Simulation summary

bromine-passivated (2×1) reconstruction of the silicon (001) surface, outside the reaction site, reaction Si2H6(g) → Si2H5* + H* (dissociative adsorption) at the two atoms of one dimer (bare Si and bare Si), 2.36 nm² surface cell by transition-state theory on RPBE//r2SCAN+rVV10 (remark: r2SCAN+rVV10 missed its lab check on barriers) => common logarithm of the barrier-crossing frequency per free site, in s⁻¹, from the gas at 1 Torr and 400 °C -2.5, common logarithm of the barrier-crossing frequency per free site, in s⁻¹, from the gas at 1 Torr and 600 °C -1.6, common logarithm of the barrier-crossing frequency per free site, in s⁻¹, from the gas at 1 Torr and 800 °C -1.0, common logarithm of the barrier-crossing frequency per free site, in s⁻¹, from the gas at 1 Torr and 1000 °C -0.5
clean Si(001)-(2×1) surface, reaction SiH3CH3(g) → SiH2CH3* + H* (dissociative adsorption; SiH2CH3 goes to the Ge atom and H to the Si atom) at neighbouring atoms of two dimers in one row (bare Si and bare Ge), 2.36 nm² surface cell by transition-state theory on r2SCAN+rVV10 (remark: this method missed its lab check on barriers; a state with two lone dangling bonds may have a lower, spin-polarized form) => common logarithm of the barrier-crossing frequency per free site, in s⁻¹, from the gas at 1 Torr and 400 °C 1.7, common logarithm of the barrier-crossing frequency per free site, in s⁻¹, from the gas at 1 Torr and 600 °C 1.8, common logarithm of the barrier-crossing frequency per free site, in s⁻¹, from the gas at 1 Torr and 800 °C 1.9, common logarithm of the barrier-crossing frequency per free site, in s⁻¹, from the gas at 1 Torr and 1000 °C 2.0, log10 of the rate coefficient in s⁻¹ for crossing the barrier out of the adsorbed state at 400 °C 8.3, log10 of the rate coefficient in s⁻¹ for crossing the barrier out of the adsorbed state at 600 °C 9.2
fluorine-covered α-cristobalite SiO2(101) at 4.9 F atoms/nm², etch step (*O)SiF3 + HF(g) → *OH + SiF4(g) (HF breaking the last Si-O back bond; once the site has reacted with 2 HF), 1.63 nm² surface cell by transition-state theory on HSE06-D3(BJ)//r2SCAN+rVV10 with a CCSD(T) cluster correction (remark: r2SCAN+rVV10 missed its lab check on barriers) => log10 of the elementary-step rate per free surface site in s⁻¹ from the gas at p = 1 Torr and T = 25 °C -16.2, log10 of the elementary-step rate per free surface site in s⁻¹ from the gas at p = 1 Torr and T = 250 °C -8.3, log10 of the elementary-step rate per free surface site in s⁻¹ from the gas at p = 1 Torr and T = 600 °C -4.1, common logarithm of the rate coefficient in s⁻¹ for crossing the barrier from the adsorbed state at 25 °C -11.0, common logarithm of the rate coefficient in s⁻¹ for crossing the barrier from the adsorbed state at 250 °C -1.2, common logarithm of the rate coefficient in s⁻¹ for crossing the barrier from the adsorbed state at 600 °C 4.0
clean Ge(001)-(2×1) surface, reaction Ge2H6(g) → GeH3* + GeH3* (dissociative adsorption; the two halves go to facing atoms of two dimer rows) at whichever two nearby dimer atoms give the lowest path (bare Ge and bare Ge), 2.56 nm² surface cell by transition-state theory on rev-vdW-DF2//r2SCAN+rVV10 (remark: r2SCAN+rVV10 missed its lab check on barriers) => common logarithm of the barrier-crossing frequency per free site, in s⁻¹, from the gas at 1 Torr and 300 °C -0.1, common logarithm of the barrier-crossing frequency per free site, in s⁻¹, from the gas at 1 Torr and 400 °C 0.1, common logarithm of the barrier-crossing frequency per free site, in s⁻¹, from the gas at 1 Torr and 500 °C 0.3, log10 of the rate coefficient in s⁻¹ for crossing the barrier out of the adsorbed state at 300 °C 6.8, log10 of the rate coefficient in s⁻¹ for crossing the barrier out of the adsorbed state at 400 °C 7.7, log10 of the rate coefficient in s⁻¹ for crossing the barrier out of the adsorbed state at 500 °C 8.3